We ran RPBE on a Ge3≡Ge• dangling bond near the SiO2/Ge(001) interface (0.7 Å into the Ge from interface 1, total charge 0, reaction: Ge• + HCl → Ge-Cl + H) (remark: one path at one site in one model; the released atom ends up bonded, not free; an end point may not be fully relaxed; the reactants have a lower arrangement; not checked against measurements) and found that its ΔE_IS vs. DB⁰ + HCl(g) is 1.45 eV.